Calculated properties

compound, symmetry, theory, electron effective mass [electron masses], experiment
orthorhombic NaLiCaBr4, "Imma, No. 74", r2SCAN+rVV10, 0.77, -
triclinic C7H3Cl2NO4, "P-1, No. 2", r2SCAN+rVV10, 4.20, -
triclinic CoSb2O3Br2, "P-1, No. 2", r2SCAN+U+rVV10, 1.30, -
triclinic La3(BO3)S3, "P-1, No. 2", r2SCAN, 0.77, -
tetragonal Ba2AlMoO6, "I4/mmm, No. 139", r2SCAN+U, 1.30, -
orthorhombic C6H8MnN2O4S, "Cmcm, No. 63", r2SCAN+rVV10, 4.30, -
monoclinic C8H9F2N3O4, "P2_1, No. 4", r2SCAN+rVV10, 34.00, -
triclinic Mo2NCl7, "P-1, No. 2", r2SCAN+U+rVV10, 7.10, -
monoclinic KAgMnCl4, "P2_1/m, No. 11", r2SCAN+U+rVV10, 0.48, -
orthorhombic Mg6FeVO8, "Cmmm, No. 65", r2SCAN+U, 7.00, -
rhombohedral RbNaAl2Cl8, "R-3, No. 148", r2SCAN+rVV10, 0.43, -
monoclinic MgSbO2Br, "P2_1/m, No. 11", r2SCAN+rVV10, 1.20, -
tetragonal tin monosulfide, "P4/m, No. 83", r2SCAN+rVV10, 0.89, "SnS (orthorhombic, Pnma): electron mass 0.45 m_e (density-of-states)"
C18H16BrNO2, P-1, r2SCAN+rVV10, 4.60, -
triclinic MnCr2Ti3(PO4)6, "P1, No. 1", r2SCAN+U, 42.00, -
monoclinic C26H30N4O9, "C2, No. 5", r2SCAN+rVV10, 16.00, -
monoclinic ordered In0.5Al0.5Se, "Cm, No. 8", r2SCAN+rVV10, 0.57, -
monoclinic C16H15BrN2O2, "Cc, No. 9", r2SCAN+rVV10, 2.00, -
tetragonal KLiBeS2, "I-4m2, No. 119", r2SCAN, 0.46, -
monoclinic BaLaMnTe4, "P2_1/m, No. 11", r2SCAN+rVV10, 0.16, -
monoclinic Tl3La2ScS6, "C2/m, No. 12", r2SCAN+rVV10, 0.96, -
orthorhombic BaBe2Si2O7, "Pmn2_1, No. 31", r2SCAN, 0.46, -
orthorhombic C5H7ClN2NiO4, "Pna2_1, No. 33", r2SCAN+rVV10, 5.00, -
monoclinic Pa2TeCl8, "C2/m, No. 12", r2SCAN+rVV10, 22.00, -